Calculated properties

r2SCAN+rVV10 gives HfCl4 adsorbed on a full inhibitor layer of 1,3-dimethylimidazol-2-ylidene (bound by IMe → C5H7N2* + ½ H2; 3.8 per nm²), less one molecule per cell, on clean Ru(0001) (simulation cell cross-section 1.57 nm²) a minimum interatomic distance between Cl of the adsorbed molecule and Ru of the substrate surface of 2.44 Å, a shortest Hf–C distance between the molecule and an inhibitor (Hf in the molecule, C in the inhibitor) of 2.31 Å, a minimum interatomic distance between Hf of the adsorbed molecule and Ru of the substrate surface of 2.55 Å, a Hf height of the precursor above the pristine layer's top heavy atom of -2.1 Å and a net QTAIM (Bader) charge of the adsorbed species of -0.46 e.

r2SCAN predicts that a B dopant on a Be site (BBe) in α-BeO (relaxed off-site B configuration, -1 charge state) has a boron–oxygen separation for the 4th closest O in the combined coordination environment of B and its unrelaxed site of 2.65 Å and a stretching constant k(B–O) for the 4th nearest O among atoms neighboring B or its starting site of -1.0 eV/Å².

r2SCAN on r2SCAN+rVV10 geometries gives reacted AlCl3 (split into Al (on N) and 3 × Cl (on Si)) on pristine (0001) facet of β-phase Si3N4 (adsorption density 0.67 nm⁻²) (remark: the surface is metastable, as it has a lower form; other products may be lower) a vacuum-level shift upon adsorption (vs. the adsorbate-free surface) of 0.00 eV.

HSE06 on r2SCAN geometries predicts that SnO2 (P42/mnm) with Hf on 6.25% of the Sn sites (1.7×10²¹ cm⁻³) (periodic array of neutral dopants, at the undoped r2SCAN lattice, no spin-orbit coupling) (remark: not checked against measurements) has a host-band free-carrier count per dopant of 0.00, a calculated host bandgap before doping of 2.827 eV and a calculated gap between occupied and unoccupied bands of the doped supercell at the sampled k-points of 3.060 eV.